{"formula": "CuNi₃In₂", "sg": "No. 187", "xc": "MACE-MPA-0 (machine-learned potential)", "bulk modulus K [GPa]": 95}
{"formula": "In₂GaAlO₆", "sg": "No. 8", "xc": "DFT-PBEsol", "length of lattice vector a [Å]": 12.13, "lattice parameter b [Å]": 3.127, "c lattice constant [Å]": 6.399, "ρ_calc [g/cc]": 6.018, "average nearest-neighbor distance ⟨d_NN⟩ [Å]": 1.936, "∠(a, c) of the conventional cell [degrees]": 106.2}